Within PET-OMAD-S+D3(BJ) (machine-learned potential), Br4I2KRbTe (Cm, no. 8) is found to have an energy of mixing from K2TeBr4I2 and Rb2TeBr4I2 in the C2/m structure of 1.347 meV/atom.